Computed values

With DFT (r2SCAN), we obtain for diffusion of the Si self-interstitial along the (211) twin boundary in C11b WSi2 (remark: not checked against measurements) a migration barrier in the easiest direction minus the bulk's, plus the segregation energy of -3.32 eV.
With DFT-PBEsol, we obtain for diffusion of the Si vacancy along the (114)[1-10] symmetric tilt grain boundary in C11b MoSi2 (remark: not checked against measurements) a migration barrier in the easiest direction minus the bulk's, plus the segregation energy of -2.45 eV.